Crystal  Space group  Case  Functional  Work function [eV]
Mn2C  Pbcn  (110) surface  r2SCAN  3.47
WMo2B2  Cmmm  (010) surface  r2SCAN  4.84
Fe$_3$Al$_2$B$_2$(101)  Cmmm  -  r2SCAN  4.75
NbVSe$_8$(110)  P422  -  r2SCAN  4.26
TaNb$_4$Fe$_4$Si$_4$(110)  I4/m  -  r2SCAN  3.87
Ta$_{11}$Te$_4$(001)  P2/m  -  r2SCAN  4.54
HfCuSi(210)  Pnma  -  r2SCAN  4.33
Au$_2$AgPb(331)  Fm$\bar{3}$m  -  r2SCAN+rVV10  4.52
CeY$_2$Fe$_9$(10$\bar{1}$1)  R$\bar{3}$m  -  r2SCAN  2.91
Zr$_2$O$_2$Te(105)  I4/mmm  -  r2SCAN  3.48
MnCoRhAs(110)  F$\bar{4}$3m  -  r2SCAN  4.44
ScNb$_3$B$_8$(10$\bar{1}$1)  P6/mmm  -  r2SCAN  3.91